Computed values

According to HSE06, Li<sub>4</sub>BiInO<sub>6</sub> (space group C2, #5) has a calculated band gap E<sub>g</sub> of 3.41 eV.

At the HSE06 level, BaAl(PO<sub>4</sub>)<sub>2</sub> (space group P-3m1, #164) shows a calculated band gap E<sub>g</sub> of 0.00 eV.

According to HSE06, BiMnCrO<sub>6</sub> (space group P4<sub>2</sub>nm, #102) has a calculated band gap E<sub>g</sub> of 1.28 eV.

At the r²SCAN level, Er<sub>2</sub>Co<sub>12</sub>P<sub>7</sub> (space group P-6, #174) (remark: 4f levels left out) shows a calculated band gap E<sub>g</sub> of 0.00 eV.

According to HSE06, SrBi2PdO6 (space group R3) has a calculated band gap E<sub>g</sub> of 2.23 eV.

According to HSE06, Ba<sub>2</sub>Cu<sub>3</sub>F<sub>10</sub> (space group C2/m, #12) has a calculated band gap E<sub>g</sub> of 3.55 eV.

According to HSE06, Na2CdSnSe4 (space group I-4) has a calculated band gap E<sub>g</sub> of 2.25 eV.

According to HSE06, VS<sub>2</sub> (space group R-3m, #166) has a calculated band gap E<sub>g</sub> of 0.43 eV.